With PBEsol, we obtain for the (11-20) surface of wurtzite InN in P63mc (7.1 Å film) (remark: doubtful: it includes the strain energy of another functional's geometry) a surface formation energy of 1.38 J/m².
With PBE, we obtain for the (100) surface of GaAl2 in C2/m, #12 (7.0 Å film) (remark: doubtful: it includes the strain energy of another functional's geometry) a surface formation energy of 0.57 J/m².
Calculations on the (11-20) surface of CdHgSeTe in P3m1, #156 (4.5 Å film) with PET-MAD-S 1.6 (machine-learned potential) yield a surface formation energy of 0.20 J/m².
With PBEsol, we obtain for the (110) surface of CsBrF in I4/mmm, #139 (12.1 Å film) a surface formation energy of 0.08 J/m².
With PBE, we obtain for the (11-20) surface of A-type Y2O3 (7.3 Å film) (remark: doubtful: it includes the strain energy of another functional's geometry) a surface formation energy of 1.34 J/m². As measured, Y2O3 (cubic, Ia-3) has a mean surface energy of 1.66 J/m² (surface enthalpy).
Calculations on the (010) surface of NaY2ScS4 in C2/m (7.7 Å film) with PBE yield a surface formation energy of 0.92 J/m².
With rVV10, we obtain for the (010) surface of IrPd2NiGe2 in P21/m, #11 (3.8 Å film) (remark: doubtful: it includes the strain energy of another functional's geometry) a surface formation energy of 1.52 J/m².
Calculations on the (001) surface of Pt2Mo-type VNi2 in Immm, #71 (7.4 Å film) with PBEsol (remark: doubtful: it includes the strain energy of another functional's geometry) yield a surface formation energy of 3.11 J/m².
Calculations on the (010) surface of brookite (TiO2) (13.8 Å film) with PBEsol yield a surface formation energy of 1.02 J/m². As measured, TiO2 (brookite, Pbca) has a mean surface energy of 1 J/m² (calorimetry).
With PBEsol, we obtain for the (100) surface of NiPdSi2 in Pmn21, #31 (5.1 Å film) a surface formation energy of 1.72 J/m².
With PET-OMat-S (machine-learned potential), we obtain for the (110) surface of HfCoSi in F-43m, #216 (4.0 Å film) a surface formation energy of 1.64 J/m².
With PET-OMat-S (machine-learned potential), we obtain for the (11-20) surface of Ge3C in R3m, #160 (5.5 Å film) a surface formation energy of 0.63 J/m².
Calculations on the (100) surface of YAgTe2 in P-421m, #113 (6.9 Å film) with MACE-MPA-0 (machine-learned potential) yield a surface formation energy of 0.30 J/m².
Calculations on the (11-20) surface of InGa2As3 in P3m1, #156 (4.1 Å film) with PET-MAD-S 1.6 (machine-learned potential) yield a surface formation energy of 0.49 J/m².
Calculations on the (001) surface of MoSi2-type AlAu2 (17.5 Å film) with r2SCAN (remark: doubtful: it includes the strain energy of another functional's geometry) yield a surface formation energy of 1.33 J/m².
With rVV10, we obtain for the (110) surface of HfZrN2 in P4/mmm (11.3 Å film) (remark: doubtful: it includes the strain energy of another functional's geometry) a surface formation energy of 1.65 J/m².
Calculations on the (10-10) surface of InTe in P63/mmc (15.0 Å film) with PBE yield a surface formation energy of 0.23 J/m².
Calculations on the (001) surface of LiZn in Fd-3m, #227 (8.9 Å film) with rSCAN (remark: doubtful: it includes the strain energy of another functional's geometry) yield a surface formation energy of 0.88 J/m².
Calculations on the (11-20) surface of LaYO3 in P3m1, #156 (7.6 Å film) with PBEsol yield a surface formation energy of 1.15 J/m².
Calculations on the (100) surface of PdAg3 in I4/mmm, #139 (10.3 Å film) with revPBE (remark: doubtful: it includes the strain energy of another functional's geometry) yield a surface formation energy of 0.82 J/m².
Calculations on the (11-20) surface of InF3 in R-3c, #167 (8.1 Å film) with r2SCAN+D4 (remark: doubtful: it includes the strain energy of another functional's geometry) yield a surface formation energy of 0.91 J/m².
With PBEsol, we obtain for the (010) surface of ZrPtSi in Pnma, #62 (3.9 Å film) (remark: doubtful: it includes the strain energy of another functional's geometry) a surface formation energy of 2.37 J/m².
With r2SCAN, we obtain for the (010) surface of AgInBi in Imm2, #44 (4.2 Å film) (remark: doubtful: it includes the strain energy of another functional's geometry) a surface formation energy of 0.38 J/m².
Calculations on the (101) surface of L10 PdPt in P4/mmm, #123 (13.5 Å film) with EAM (force field) yield a surface formation energy of 1.90 J/m².